Computed values

Task: estimate the GGA-PBE result for Ti2VB3H3 (P-3m1).
Answer: ΔH_f -0.7 eV/atom

Q: What does r2SCAN+U give for CoSnF6 (R-3)?
A: The ΔH_f is -2.6 eV/atom.

Q: What does r2SCAN+D3 give for MgCd3Te4 (R3m)?
A: The ΔH_f is -0.7 eV/atom.

Q: What does r2SCAN+rVV10 give for Li2CrTi2OF14 (I41/a)?
A: The ΔH_f is -3.1 eV/atom.

Task: estimate the GGA-PBE result for Zr3Zn2 (P42/mnm).
Answer: ΔH_f -0.2 eV/atom

Q: What does r²SCAN give for NdCoGe (P4/nmm)?
A: The ΔH_f is -0.6 eV/atom.

Q: What does r²SCAN give for Hf2TcIr (Fm-3m)?
A: The ΔH_f is -0.9 eV/atom.

Task: estimate the HSE result for TiGeSiO6 (Ima2).
Answer: ΔH_f -2.6 eV/atom

Q: What does r2SCAN+U give for LiNi2MnO4 (P1)?
A: The ΔH_f is -1.7 eV/atom.

Task: estimate the r²SCAN result for YNi3Mn4O12 (Im-3).
Answer: ΔH_f -2.0 eV/atom

Task: estimate the r²SCAN result for KAgLa2Se4 (Imma).
Answer: ΔH_f -1.7 eV/atom

Q: What does r²SCAN give for Na3Mn3Ge2Te8 (R-3m)?
A: The ΔH_f is -0.6 eV/atom.

Task: estimate the r2SCAN+rVV10 result for LiZnScN2 (P3m1).
Answer: ΔH_f -1.1 eV/atom

Task: estimate the r²SCAN result for TaAsO4 (Cc).
Answer: ΔH_f -2.3 eV/atom

Task: estimate the GGA-PBE result for K2CaBi3 (P63/mmc) (treated as non-magnetic).
Answer: ΔH_f -0.5 eV/atom

Task: estimate the r²SCAN result for Rb2TlAlF6 (Fm-3m).
Answer: ΔH_f -3.2 eV/atom

Q: What does r²SCAN give for Zr4Re5Tc3 (P-6m2)?
A: The ΔH_f is -0.4 eV/atom.

Task: estimate the r²SCAN result for Ti2Mo (I4/mmm).
Answer: ΔH_f 0.0 eV/atom

Task: estimate the GGA-PBE result for GdScF6 (Imma).
Answer: ΔH_f -4.0 eV/atom

Q: What does r2SCAN+rVV10 give for CsLiZnS2 (P222)?
A: The ΔH_f is -1.4 eV/atom.

Task: estimate the r²SCAN result for LaYS3 (Cmcm).
Answer: ΔH_f -2.5 eV/atom

Task: estimate the r²SCAN result for SmAg4In2 (I4/mmm).
Answer: ΔH_f -0.2 eV/atom

Q: What does r2SCAN+rVV10 give for BeP2O6 (beryllium polyphosphate) (P61)?
A: The ΔH_f is -2.5 eV/atom.

Task: estimate the r²SCAN result for LiFe2SbO6 (Pmn21).
Answer: ΔH_f -1.7 eV/atom